Simulation summary

With optB88-vdW//r²SCAN+rVV10, we obtain for the reaction N-H* + Ru(tmm)(CO)3 → N-Ru(CO)3(tmm·H)* (Ru(tmm)(CO)3 = tricarbonyl(trimethylenemethane)ruthenium) at a full inhibitor layer of butanal (bound by butanal → C4H8O*; 0.9 per nm²) on amorphous Si3N4 with 4.3 NH2 and 4.3 NH per nm² (1.16 nm² cell) (remark: not checked against measurements; from a constrained structure, not a true saddle; its edge-sharing tetrahedra may be unusually reactive; one patch of a glass that a learned potential made; the slab has a lower form; the true top may be higher) an E_TS − E(separated reactants) of 0.01 eV, a barrier height measured from the adsorbed state of 0.92 eV and a TS energy on the inhibited surface relative to that on the uninhibited surface, each at its best site of -0.12 eV.
Calculations on CH3C(CH3)O adsorbed on Ru(0001) with rev-vdW-DF2 (remark: this method missed its lab check on binding energies) yield an adsorption Gibbs free energy ΔG_ads(T, p) at T = 200 °C and p = 10 Pa, harmonic approximation of 0.28 eV, an adsorption Gibbs free energy ΔG_ads(T, p) at T = 300 °C and p = 10 Pa, harmonic approximation of 0.56 eV and an adsorption Gibbs free energy ΔG_ads(T, p) at T = 400 °C and p = 10 Pa, harmonic approximation of 0.84 eV.
With r2SCAN, we obtain for a N_i center in gallium mononitride (charge -1, Cs symmetry, local vibrational mode: the highest of 5, mainly a stretch of N-N) a harmonic wavenumber shift Δν for ¹⁵N-for-¹⁴N substitution at the defect's nitrogen atom of -15.5 1/cm and a harmonic mode shift Δν on ¹⁵N labelling of one ¹⁴N site 1.45 Å away from the defect N of -19.3 1/cm.
With LDA, we obtain for polar o-ZrO2 with 3.12% of the cations replaced by Mg and 1.56% of the O sites left vacant as compensation ((111) film at -1% biaxial strain, one quasi-random Zr31MgO63 cell, uniform polarization reversal through the tetragonal structure) (remark: the same calculation in r2SCAN+rVV10 missed its lab check; real films switch at far lower fields) an intrinsic switching field from the maximum slope of the energy path, forward of 8.4 MV/cm and a theoretical intrinsic coercivity from the steepest slope of the polarization-reversal path, backward of 8.1 MV/cm.
Calculations on tetragonal P42/nmc HfO2 with Ti substituting 9.38% of the cations (stress-free, one quasi-random Hf29Ti3O64 cell) with r²SCAN+rVV10 (remark: this method missed its lab check; the tetragonal cell is distorted, and is tetragonal only on average) yield an energy difference from the polar Pca2_1 phase, E − E(Pca2_1) of 45.7 meV per formula unit.
Calculations on monoclinic (P21/c) HfO2 with Al on 6.25% of the cation sites and compensating vacancies on 1.56% of the O sites (clamped to the polar phase's (111) plane at +3% biaxial strain, in its own lowest orientation, one quasi-random Hf30Al2O63 cell) with PBEsol (remark: not checked against measurements) yield a shortest lattice parameter of the pseudocubic cell of 4.951 Å, an intermediate edge length of the pseudocubic cell of 5.120 Å and a maximum pseudocubic lattice parameter of 5.281 Å.
With HISS, we obtain for Cu on Ge's site in diamond-cubic Ge (Fd-3m) (net spin 2 μB at charge -1 and 1 μB at charge -2) (remark: the spin is unsure; such values missed their lab check) a reorganization energy in charge state -1, from the optimized geometry of charge state -2 of 0.08 eV, a Huang–Rhys factor S for relaxation in charge state -1 from the geometry of charge state -2 of 6.5, an effective phonon energy at charge -1, -1/-2 configuration coordinate of 12 meV, a reorganization energy in charge state -2, from the optimized geometry of charge state -1 of 0.10 eV, a Huang–Rhys factor S for relaxation in charge state -2 from the geometry of charge state -1 of 8.2 and an effective phonon energy at charge -2, -1/-2 configuration coordinate of 13 meV.
With r²SCAN+rVV10, we obtain for a free-standing (112) film of 8 cation layers cut from tetragonal (P42/nmc) Hf0.5Zr0.5O2 (indexed on a 3.6 × 3.6 × 5.2 Å cell, Hf and Zr in alternate planes, with 3 HCl taken up on each face per 37 Å² cell) (remark: not checked against measurements; it may have no barrier to the lower form; sensitive to the arrangement of H; only metastable) an absolute difference in E_vac between the top and bottom surfaces of 0.02 eV.
With r²SCAN+rVV10, we obtain for one NH3 molecule in glassy SiO2 of low density (at one cell's lowest site, centred 2.16 Å from the nearest atom of the undisturbed glass, closest contact N to Si 1.90 Å, at rest) (remark: the glass is a bond-switching model) a harmonic wavenumber ν̃ of the highest-frequency guest mode in a rigid glass matrix of 3510 1/cm, a 2nd largest harmonic wavenumber of the guest species with the host immobilized of 3470 1/cm, a rigid-host harmonic frequency ω of guest mode 3 (in descending order of frequency) of 3380 1/cm, a 4th highest harmonic frequency of the guest (host atoms fixed) of 1630 1/cm, a 5th highest harmonic frequency of the guest (host atoms fixed) of 1600 1/cm and a 6th highest harmonic frequency of the guest (host atoms fixed) of 1340 1/cm.
With HSE06 ΔSCF on r²SCAN geometries, we obtain for an In atom (neighbours O at 2.09, 2.12, 2.12, 2.21 and 2.51 Å; nearest metal Ga at 3.13 Å; 2.74 Å from the defect) at interstitial H (charge +1; as a hydroxyl; nearest metals Zn at 2.5 Å, In at 2.6 Å, In at 2.6 Å, In at 2.7 Å and Ga at 2.9 Å) in reduced-density amorphous InGaZnO4 (ρ = 5.53 g cm⁻³) (remark: not checked against measurements; a learned potential made the glass; without the cell's charged background, about 0.2 eV higher per unit of positive charge) an In 3d core-level binding energy shift relative to the In average in the defect-free film of 0.77 eV.
With r2SCAN, we obtain for the (Al_Hf + H_i) complex in hafnium dioxide (#29) (charge -2, C1 symmetry, atom: the defect's H, with 3 Hf and 5 O as neighbours) a largest eigenvalue of the on-site force-constant matrix (all other atoms held fixed) of 8.97 eV/Å², an on-site force constant along the intermediate principal axis (all other atoms fixed) of 5.00 eV/Å², a self-force constant along the softest principal axis with the rest of the lattice frozen of 4.38 eV/Å² and a harmonic zero-point energy difference (H minus D) of 68 meV.
Calculations on a Zn atom (bonded to 5 O; 3.63 Å from the defect) at an O vacancy holding one H (charge -1; as H on metal; the missing O was bonded to 3 In and 1 Zn; nearest metals Ga at 1.7 Å, In at 1.7 Å, In at 2.5 Å, In at 2.9 Å and Zn at 3.2 Å) in amorphous In-Ga-Zn oxide (In:Ga:Zn = 4:1:1) with HSE06 on r²SCAN geometries (remark: such values missed their lab check; a learned potential made the glass; metals trap two of the electrons, and in HSE06 such forms are almost never as stable as charge +1; the sign means little, as η is near 1) yield a C_Q(⁶⁷Zn) of -17.2 MHz.